| formula | system | theory | remark | harmonic free energy of adsorption at 10 Pa and 200 °C [eV] | harmonic free energy of adsorption at 10 Pa and 300 °C [eV] | harmonic free energy of adsorption at 10 Pa and 400 °C [eV] |
|---|---|---|---|---|---|---|
| RhCp(CO)2 adsorbed on Rh(100) | - | r2SCAN+rVV10//rev-vdW-DF2 | the same calculation in rev-vdW-DF2 missed its lab check on binding energies; an adsorbate's ring lies on the surface, and has nearly left its metal | -3.37 | -3.07 | -2.77 |
| SiHF₃ adsorbed on the Pt (111) facet | - | r2SCAN+rVV10//rev-vdW-DF2 | the same calculation in rev-vdW-DF2 missed its lab check on binding energies; some starts fell apart, so it may be short-lived | 0.76 | 0.97 | 1.18 |
| HiPr-amd adsorbed on Al-terminated NiAl(100) | HiPr-amd: N,N'-diisopropylacetamidine | r2SCAN+rVV10//rev-vdW-DF2 | the same calculation in rev-vdW-DF2 missed its lab check on binding energies | -1.37 | -1.03 | -0.69 |
| MoH2Cp2 adsorbed on Mo(111) | - | optB88-vdW//rev-vdW-DF2 | the same calculation in rev-vdW-DF2 missed its lab check on binding energies; an adsorbate's ring lies on the surface, and has nearly left its metal; some starts fell apart, so it may be short-lived | -3.82 | -3.54 | -3.26 |
| CH₃NHCCH on the Al/Cu-terminated (101) facet of the θ phase of CuAl₂ | - | RPBE//rev-vdW-DF2 | the same calculation in rev-vdW-DF2 missed its lab check on binding energies | -0.42 | -0.13 | 0.16 |
| AlH2(CH3) adsorbed on Al/Ru-terminated RuAl(110) | - | optB88-vdW//rev-vdW-DF2 | the same calculation in rev-vdW-DF2 missed its lab check on binding energies; a bond is so stretched that an adsorbate may be little more than its pieces | -2.54 | -2.30 | -2.06 |
| CH₃Br on the Si/Ti-terminated C54 TiSi₂(131) surface (a < b < c setting) | - | r2SCAN+rVV10//rev-vdW-DF2 | the same calculation in rev-vdW-DF2 missed its lab check on binding energies | 0.07 | 0.29 | 0.50 |
| Ti(CH₃CH(CH₃)O)4* on Ti₅Si₃(0001) (Si/Ti-terminated) | - | r2SCAN+rVV10//rev-vdW-DF2 | the same calculation in rev-vdW-DF2 missed its lab check on binding energies; run without spin, with rev-vdW-DF2's change with spin added | -2.22 | -1.85 | -1.47 |